First-principles data

| Formula | System | Method | dNN(N–Se) at q = +4 [Å] | off-center distance of the N dopant, charge state +4 [Å] | dNN(N–Se) at q = +2 [Å] | off-center distance of the N dopant, charge state +2 [Å] | dNN(N–Sb) at q = +1 [Å] | off-center distance of the N dopant, charge state +1 [Å] |
|---|---|---|---|---|---|---|---|---|
| orthorhombic Sb2Se3 | nitrogen atom occupying a selenium lattice site (NSe), substitutional on Wyckoff letter c (multiplicity 4), antimony coordination number 3, mean neighbour distance 2.87 Å | DD-RSH-CAM | 1.73 | 1.90 | 1.82 | 0.55 | 2.04 | 1.03 |